Computed values

chalcopyrite As2MgSi, biaxially strained by -4.5% in the (100) plane by optB86b-vdW => median of the optical transition energies 3.982 eV, E(ε) − E(0) 28.28 meV atom⁻¹, mean in-plane stress σ_∥ (positive = tensile) -4.418 GPa
orthorhombic CoPbPtU2 in Pmc2_1, No. 26 by DFT-PBEsol => net magnetic moment μ 0.51 μB/atom
orthorhombic AuCu5Sn2 in Pmm2, No. 25 by HSE12s => density of states N(E) averaged over approximately E_F ± 0.2 eV 0.212 states/eV per atom
monoclinic Ag5CoFe3Ni in Pm, No. 6 by TM => density of states N(E) averaged over approximately E_F ± 0.2 eV 0.735 states/eV per atom, degree of spin polarisation around E_F -64.85 %, maximum local spin moment 2.898 μB
tetragonal C4N4NiZn in P4_2/mcm, No. 132 by DFT-PBEsol => enthalpy of formation 0.24 eV per atom
VFeCoNi in Pmmm by DFT-PBEsol (remark: doubtful; without LO-TO splitting) => ω_max(Γ) 289 cm⁻¹
trigonal GeSb4Se7 in P-3m1, No. 164, ε_[1-100] = +1%, uniaxial by SCAN+rVV10 => E(ε) − E(0) 0.569 meV atom⁻¹, uniaxial stress (tension positive) 0.750 GPa
rhombohedral LiSe3Ta in R3c, No. 161 by DFT-PBEsol (remark: doubtful) => static dielectric constant κ 65.7
tetragonal Ni2PtTi in P4/mmm, No. 123, biaxially strained by +3% in the (001) plane by DFT-r2SCAN => Fermi-surface average of v_F 1.827 10⁵ m/s, E(ε) − E(0) 21.57 meV atom⁻¹, mean in-plane stress σ_∥ (positive = tensile) 8.617 GPa
tetragonal N4Pb2TiZr in P4mm, No. 99, same cell size and shape as Ba2ZrTiN4 by DFT-PBEsol => conduction-band effective mass 0.59 m_0
monoclinic AgCu2Ni in P2/m, No. 10, biaxially strained by +1% in the (100) plane by DFT-HSE06 => calculated electronic band gap 0.00 eV
trigonal S3SeSnV in P3m1, No. 156 by PBEsol+SOC => density of states N(E) averaged over approximately E_F ± 0.4 eV 0.544 states/eV per atom, maximum on-site orbital magnetic moment (absolute value) 0.019 μB